formula & space group & case & method & remark & result \\
\hline
ilmenite NiTiO$_{3}$ & - & bismuth at the titanium position, 25% Bi & r2SCAN meta-GGA & not the ground state & total spin magnetic moment of the cell 7 μB; highest spin magnetic moment among all atomic sites 1.634 μB \\
Hf$_{2}$ZrN$_{2}$(11$\bar{2}$0) slab & R3m, #160 & 9.6 Å film & r2SCAN meta-GGA & - & surface formation energy 2.38 J m-2 \\
CoRuP$_{2}$(001) slab & P2$_{1}$/m, #11 & 11.5 Å film & MACE-MPA-0 (machine-learned potential) & - & surface formation energy 1.29 J m-2 \\
Ti$_{3}$Ir$_{2}$CuGaAl$_{2}$(010) slab & Amm2, #38 & 12.4 Å film & HSE12s & - & computed band-gap energy 0.00 eV \\